First-principles data

We ran diffusion Monte Carlo on cohesion (with LDA's fixed nodes) on Sb₂O₅ in C2/c and found that its cohesive energy by diffusion Monte Carlo is 4.23 eV per atom. In experiments on it, the cohesive energy is 4.2 eV per atom.

We ran DFT-r2SCAN on Ca₂SrO₃ in Immm and found that its bulk modulus is 107 GPa.

When NbZr₂H₆ in I4/mmm is calculated with DFT-r2SCAN, the volume is 8.7 Å³ per atom.

When Pd₃Se₈ in R3̄ is calculated with DFT-r2SCAN, the bulk modulus is 62 GPa.

We ran r2SCAN+U on Gd₂Ce₈O₁₉ in P4̄m2 and found that its formation energy is -3.75 eV per atom.

We ran DFT-r2SCAN on CeFe2Al10 in Cmcm and found that its magnetic moment is 0.00 μB per atom.

We ran DFT-r2SCAN on ScRh2Pb in Fm-3m and found that its volume is 17.2 Å³ per atom.

When spinel CrFeZnO₄ in Imma is calculated with DFT-HSE06, the magnetic moment is 0.29 μB per atom.

When GeV3O9 in Cc is calculated with r2SCAN+U, the shear modulus is 33 GPa and the Young's modulus is 77 GPa.

When GaMn in I4₁/amd is calculated with DFT-PBEsol, the bulk modulus is 128 GPa.

We ran DFT-r2SCAN on Al₂Au₇Mg in I4/mmm and found that its density is 13.50 g/cm³, its energy above competing phases is 6 meV/atom, its cohesive energy is 3.62 eV/atom and its states at Fermi level is 0.28 per eV per atom.

We ran DFT-r2SCAN on spinel MnCr2S4 in Fd-3m and found that its formation energy is -1.11 eV per atom.

When GaZn₂CuTe₄ in I4̄2m is calculated with AFQMC on cohesion (against r2SCAN+rVV10), the correction by AFQMC to the cohesive energy is -0.17 eV per atom.

When Ta3S2 in I4/mmm is calculated with r2SCAN+rVV10, the bulk modulus is 82 GPa.

We ran DFT-HSE06 on GaHoO₃ in Pnma (remark: 4f levels left out) and found that its calculated least direct gap is 5.81 eV.

When the Ho₄AsS₃ (100) surface in Pm3̄m is calculated with DFT-r2SCAN, the surface energy is 0.70 J/m².

When Al₂LiTe₃I in Cm is calculated with DFT-r2SCAN, the electronic permittivity by r2SCAN is 5.36.

We ran r2SCANh on ZnCaO₂ in Pnma and found that its calculated band gap is 3.56 eV.

We ran DFT-r2SCAN on SrGaAsO in P63mc and found that its density is 4.97 g/cm³, its energy above competing phases is -87 meV/atom and its cohesive energy is 4.39 eV/atom.

We ran DFT-r2SCAN on YLF (YLiF₄) and found that its density is 4.00 g/cm³, its energy above competing phases is -10 meV/atom and its cohesive energy is 5.59 eV/atom. In the lab, it shows a density of 3.99 g/cm³ (scheelite, 300 K).

We ran derived from the RPA on the volume (on r2SCAN's orbitals) on α-Ga₄GeO₈ in C2/m and found that its density by the RPA is 5.659 g/cm³.

We ran DFT-r2SCAN on Mn6CoRu in Cmmm and found that its bulk modulus is 118 GPa.

When CoF3 in R-3c is calculated with DFT-HSE06, the magnetic moment is 0.00 μB per atom.

When the SnZnCu₂Se₂S₂ (101) surface in Fmm2 is calculated with DFT-r2SCAN (remark: may be polar), the surface energy is 0.46 J/m².

We ran DFT-PBEsol on the A15 IrTi₃ (321) surface and found that its work function is 3.74 eV.

When Ga₂Fe₆B in P6̄2m is calculated with r2SCAN with spin-orbit coupling, self-consistent, the self-consistent anisotropy constant K in r2SCAN is 1.389 MJ/m³ and the self-consistent anisotropy energy per magnetic atom in r2SCAN is 0.151 meV.

When β-PbF₂ is calculated with the relaxation of a second structure type (r2SCAN), the calculated change of the functional's gap to the rutile form is -0.89 eV and the change of volume to the rutile form is 18.1 %.

When the Sn₃Te₂S (101̄1) surface in P3̄m1 is calculated with r2SCAN+rVV10 (remark: perhaps lowered by a distortion), the surface energy is 0.31 J/m².

We ran r2SCAN+rVV10 on HfZn₂O₄ in C2/m and found that its bulk modulus is 89 GPa.

We ran r2SCAN+rVV10 on In3AlP4 in I-42m and found that its formation energy is -0.45 eV per atom.

We ran DFT-HSE06 on Sn₃Os₂ in P4̄c2 and found that its formation energy is 0.11 eV per atom.

When antiperovskite InTi₃C is calculated with r2SCAN+DMFT at 600 K with a fixed double counting, paramagnetic, the paramagnet's gap by DMFT is 0.0 eV and the mass enhancement by DMFT is 1.25.